DD-PBE0 on HSE06 geometries run on cubic Y2O3 in No. 206, point defect O_i, charge +1, spin 1/2, about C1 symmetry, nucleus: Y with 7 O at 2.18 to 2.33 Å, 2.31 Å from the atom with the most spin (remark: the isotropic part lacks core polarization) finished: isotropic hyperfine constant a of yttrium-89 = 2.31 MHz, axial component b of the ⁸⁹Y hyperfine tensor (where A∥ = a + 2b) = 0.10 MHz